{"formula": "t-phase Hf0.5Zr0.5O2 (P42/nmc) with 9.38% Sr (cation-site basis) and 4.69% compensating O vacancies (O-site basis)", "case": "stress-free, one quasi-random Zr15Hf14Sr3O61 cell", "xc": "r²SCAN+rVV10", "remark": "the tetragonal cell is distorted, and is tetragonal only on average; nearer to cubic than to tetragonal", "volume per cation site [Å3]": 33.80}
{"formula": "MoOCl4* → MoCl4* + O* on Mo(110) precovered with 10.7 H/nm²", "case": "1.12 nm² cell", "xc": "RPBE//rev-vdW-DF2", "remark": "the layer rearranges into a higher form than its reference, and a lower one may exist; no saddle, as the path falls straight to the products", "barrier along the proposed path, relative to the gas-phase reactant [eV]": -1.95}